Simulation summary

With HSE06 on r2SCAN+rVV10 geometries, we obtain for a free-standing (110) film of 8 cation layers cut from tetragonal (P42/nmc) Hf0.5Zr0.5O2 (indexed on a 3.6 × 3.6 × 5.2 Å cell, Hf and Zr in alternate planes, with 2 H2O taken up on each face per 26 Å² cell) (remark: this method missed its lab check; it may have no barrier to the lower form; sensitive to the arrangement of H; only metastable; the k-mesh can miss a band edge) an ionization energy (IE) from the bulk VBM to the mean vacuum level of the two faces of 6.72 eV.

With RPBE ΔSCF on r2SCAN+rVV10 geometries, we obtain for a C atom (in C2H6Si; bonded to 3 H and Si) of the adsorbed product of the step SiMe3* → SiMe2* + Me* (earlier: SiMe3(NMe2) dissociates at its bond to NMe2) on clean (110) surface of tungsten (at a coverage of 0.88/nm²) (remark: not checked against measurements; the product may have lower forms) a C 1s binding energy plus the adsorbate-free surface's work function, minus the 1s binding energy of C bonded to 3 H and one Si in gas-phase Me3SiNMe2 of -1.04 eV.

Calculations on Ru(EtCp)2 adsorbed on a free monolayer of WSe2 (coverage 0.66 per nm², intact) with r2SCAN+rVV10 yield a deformation energy of the surface of 0.00 eV, a deformation energy of the adsorbate of 0.02 eV, an interaction energy between the deformed adsorbate and the deformed surface of -0.68 eV and a nonlocal vdW term of the adsorption energy of -0.57 eV.

Calculations on a Si atom (bonded to 3 Si at 2.35 to 2.42 Å; 2.1 Å from the defect's centre; 4.9 Å into the Si from the interface) at a Si vacancy (charge -2; 4.8 Å into the Si from the interface) in a stack of Si(110)–SiO2 interface with r2SCAN ΔSCF on HSE06 geometries (remark: atoms' shifts narrowly missed their lab check; one small model of the interface; the frozen core made Si's shifts 12% too large in test molecules) yield a ΔBE (Si 2p, same atom, with defect minus without) of -1.09 eV.

With HSE06 on r2SCAN+rVV10 geometries, we obtain for the 180° DW on (21-30) in wurtzite-type Ga0.500Sc0.500N (kinked IDB*, kink spacing 2½ cells, migrating by kink motion, single random configuration of 216 sites) (remark: not checked against measurements) a wall energy of 185 mJ/m².

Calculations on Ca1 In1 Pd1 in Pnma, No. 62 (DFT-r2SCAN optimised structure, b0 < a0 < c0) with DFT (r2SCAN) yield an a-axis ρ₀λ figure of merit in the constant-mean-free-path approximation of 19.5 ×10⁻¹⁶ Ω m², a ρ₀λ product along b (constant mean free path approximation) of 11.5 ×10⁻¹⁶ Ω m², a product of bulk resistivity and electron mean free path for current along c, with constant mean free path of 24.1 ×10⁻¹⁶ Ω m² and a ρλ product (constant mean free path, from the direction-averaged conductivity) of 16.7 ×10⁻¹⁶ Ω m².

Calculations on gaseous RuO2 (name: ruthenium dioxide) with ωB97M-V without VV10//ωB97X-D3(BJ) yield a μ_tot of 1.73 D and a mean static electronic polarisability of 5.69 Å³.

With HSE06-D3(BJ)//r2SCAN+rVV10, we obtain for the reaction Si2H6(g) → SiH3* + SiH3* (dissociative adsorption; SiH3 goes to the P atom and SiH3 to the Si atom) at the two atoms of one dimer (bare Si and bare P) on hydrogen-passivated (2×1) reconstruction of the silicon (001) surface, outside the reaction site (cell cross-section 2.36 nm² parallel to the surface) (remark: r2SCAN+rVV10 missed its lab check on barriers) an Ea (relative to the adsorbed state) of 0.58 eV, a transition-state energy relative to the separated reactants of -0.04 eV and an Ea,overall (largest energy increase from any state to a later one) of 0.58 eV.

With PBEsol on r2SCAN+rVV10 geometries, we obtain for the layered Ruddlesden-Popper perovskite Ca2ZrO4 (Pbca (No. 61), (001) film strained biaxially by -2%, axes of the Ruddlesden-Popper aristotype cell, a ≤ b) (remark: not checked against measurements) an avg. Ca Born effective charge (BEC, aa component) of 2.31 e, a mean calcium dynamical effective charge along the b axis of 2.31 e, an average Born effective charge of Ca along the c axis of 2.54 e, an avg. Zr Born effective charge (BEC, aa component) of 5.77 e, a mean zirconium dynamical effective charge along the b axis of 5.77 e and an average Born effective charge of Zr along the c axis of 4.84 e.

With hybrid DFT (HSE06), we obtain for interstitial W in monoclinic HfO2 in P21/c (charge +3, spin 1/2, about C1 symmetry, nucleus: O with 3 Hf at 2.12 to 2.40 Å and 1 W at 2.13 Å, 2.13 Å from the atom with the most spin) a ¹⁷O A-tensor eigenvalue of smallest magnitude of 1.27 MHz, a ¹⁷O principal hyperfine coupling constant (middle by magnitude) of 3.61 MHz, an oxygen-17 hyperfine interaction tensor eigenvalue farthest from zero of -9.65 MHz and a core correction A1c to the ¹⁷O Fermi-contact hyperfine coupling of 1.92 MHz.

Calculations on the reaction Mo(MeCp)(CO)2(NO) → O* + C8H7MoNO2* (Mo(MeCp)(CO)2(NO) = dicarbonyl(methylcyclopentadienyl)(nitrosyl)molybdenum) at a full inhibitor layer of acetic acid (bound by AcOH → C2H3O2* + ½ H2; 5.6 per nm²), less one molecule per cell, on clean (100)-oriented TiN surface (surface cell area 1.78 nm², p = 10 Pa) with transition-state theory on optB88-vdW//r2SCAN+rVV10 (remark: not checked against measurements; with estimated vibrations) yield a log10 of the reaction probability per surface collision at 250 °C of -0.1.

With r2SCAN on r2SCAN+rVV10 geometries, we obtain for the 180° DW on (010) in o-Hf0.875Ce0.125O2 (Pca21) (same tetragonal pattern on both sides, polar layers in registry, one random alloy configuration, 216-site supercell) (remark: not checked against measurements) a wall energy of 286 mJ/m² and a mean barrier for the wall to move one step, held flat (with oxygen staying in its cation tetrahedron) of 40 mJ/m².

Calculations on an ordered monolayer of the aminosilane C8H21NSi (O-H* + R-SiMe2(NMe2) → O-SiMe2R* + HNMe2, R = butyl) on hydroxylated α-Al2O3(0001) slab with 15.3 bridging OH per nm² of surface (grafting density 3.41 molecules/nm², 2 per simulation cell) with r2SCAN+rVV10 on rev-vdW-DF2 geometries (remark: this kind of calculation missed its lab check; such changes were mostly too negative) yield a work function shift relative to the uncoated surface, from the vacuum potential step in the absence of band bending of 0.48 eV.

Calculations on an O atom (bonded to 2 Ga and 1 Zn at 1.82 to 2.00 Å) in amorphous InGaZnO4 of low density (4.75 g/cm³) (defect-free, quenched sample 7) with HSE06 on r2SCAN geometries (remark: such values missed their lab check; a learned potential made the glass; the sign means little, as η is near 1) yield a C_Q (e²qQ/h) of ¹⁷O of -4.59 MHz.

Calculations on an O vacancy near the interface of amorphous HfO2 on amorphous In3GaZn2O8 (2.8 Å into the amorphous In3GaZn2O8 from interface 2, at a site bonded to 3 In + 1 Zn) with TASK (remark: one site in one model; shallow levels aren't counted; a lower structure may be missing) yield an equilibrium charge state for EF = E_VBM of a-In3GaZn2O8 of 2 e and a stable charge state with the Fermi level at the conduction band minimum of a-In3GaZn2O8 of 0.00 e.

Calculations on the reaction O-H* + Hf(OtBu)4 → O-Hf(OtBu)3* + tBuOH (Hf(OtBu)4 = tetrakis(tert-butoxo)hafnium) at a full inhibitor layer of trimethoxy(propyl)silane (bound by Si(nPr)(OMe)3 + H* → SiC5H13O2* + CH4O; 2.8 per nm²), less one molecule per cell, on a-SiO2 with an OH site density of 4.1 sites/nm² (cell footprint 1.45 nm²) with HSE06-D3(BJ)//r2SCAN+rVV10 (remark: not checked against measurements; crowded by its periodic images; one patch of a glass that a learned potential made; the slab has a lower form) yield an activation energy Ea referenced to the adsorbed state of 1.88 eV.

With ωB97X-D3(BJ), we obtain for the MoOCl3 + HI → MoOCl2I + HCl TS (protolysis, gas phase) (on the doublet potential energy surface) a d(Mo–Cl) of the breaking bond of 2.42 Å, a Mayer bond order (MBO) of the Mo–Cl bond being broken of 0.72, a d(H–I) of the breaking bond of 1.77 Å, a Mayer bond order (MBO) of the H–I bond being broken of 0.63, a bond-forming Mo···I distance of 2.78 Å and a MBO(Mo···I) for the bond being formed of 0.69.

Calculations on the second transition state in the aqueous oxidation of the Si-Si bond of SiH(OH)-Si on an edge of a ten-atom cage cut from silicon and capped with H, as on a (100) face (a cluster model of silicon) by H2O2 (3 further explicit waters, etchant at 1 mol/L, multistep oxidation; at this point: H transfer) with B3LYP-D4/C-PCM yield a length of the Si–Si bond to the leaving group of 2.357 Å and an imaginary-mode frequency νi (magnitude) of 345 cm-1.

With DFT (LDA), we obtain for a 3-layer stack of H-MoTe2 in AbA CaC AbA stacking (sites lettered from the bottom, anions in capitals) (remark: not checked against measurements; the LDA lacks long-range dispersion) a binding energy per interface between layers of 13.60 meV/Å^2.

With RPBE//rev-vdW-DF2, we obtain for the bond scission of adsorbed CH2NH that gives CHNH* and H* on ruthenium (0001) (remark: not checked against measurements) a reaction energy relative to isolated adsorbed species, without coadsorbate interactions of -0.40 eV.

Calculations on Se at the Σ5 (210)[001] symmetric tilt grain boundary in fcc Cu (substituting for Cu 1.1 Å from the boundary plane, one solute atom per 0.86 nm²) with DFT (r2SCAN) (remark: this method missed its lab check) yield a segregation energy relative to a substitutional site in bulk Cu (negative = favorable segregation) of -0.95 eV.

Calculations on Ta/N co-substituted rutile TiO2 (1 Ti-site Ta and 1 O-site N per 8 f.u.) (lowest-energy arrangement identified, zero stress, space group Cm (No. 8)) with r2SCAN+rVV10 (remark: not checked against measurements) yield an oxygen character of the valence-band-edge states of 0.71, a nitrogen character of the valence-band-edge states of 0.19, a titanium character of the valence-band-edge states of 0.09, a Ti weight at the conduction band minimum (CBM) of 0.92 and an O weight at the conduction band minimum (CBM) of 0.06.

Calculations on a pair made of a H interstitial defect and a missing Si atom in 4H-silicon carbide (4H polytype, charge -3, Cs symmetry, local vibrational mode: the 2nd highest of 3 found about its light atoms, a bend or wag of H across its bond to C) with PBEsol at r2SCAN's lattice (remark: further local modes may be missing) yield a harmonic frequency ω of 983 cm-1.

With DFT (r2SCAN), we obtain for Zn and Ti co-doped wurtzite Al0.75Sc0.25N (8.33% and 8.33% of cation sites, respectively) (stress-free, Al28Sc12Ti4Zn4N48 SQS supercell, one configuration, monodomain) (remark: not checked against measurements) an e33 of 2.30 C/m², an e31 of -0.62 C/m², an e15 of -0.22 C/m² and a clamped-film piezoelectric coefficient e31,f of -1.97 C/m².